Computed values

HgZn2Te3 (#9)
functional: r²SCAN+rVV10
E_form: -0.41 eV/atom

Cr2O3 (R-3c), (01-12) surface
functional: r2SCAN
γ_surf: 1.63 J m⁻²